First-principles data

r2SCAN meta-GGA run on AlN [P63mc], ordered alloy with Be on 1 of 8 Al sites, wurtzite structure, neutral Al7BeN8 cell of symmetry P3m1 (remark: good to about 1 Å³) finished: volume change per Be atom (from the pure host) = -1.9 Å³